DFT results

formula	case	theory	remark	I_IR per cell (E ⊥ surface) [km/mol]
hydroxylated α-cristobalite SiO₂(101) (single silanols, 4.9 OH/nm²)	band of the antisymmetric Ru-C stretch of CH bonded to two C and Ru (mixed with the skeletal bend at CH bonded to two C and Ru; one mode per cell) at the reacting site before the step O-Ru(C5H5)* + HCOOH → O-Ru(O2CH)* + CpH (earlier: RuCp2 binds at O-H and loses Cp as CpH), 1.6 nm² cell	DFT (PBEsol)	not checked against measurements	1.2